Calculated properties

[r2SCAN+rVV10] NbK2ClF6 (Fmm2): net magnetic moment = 0.00 μB per atom
[HSEsol] KTlTe2 (I4/mcm): net magnetic moment = 0.00 μB per atom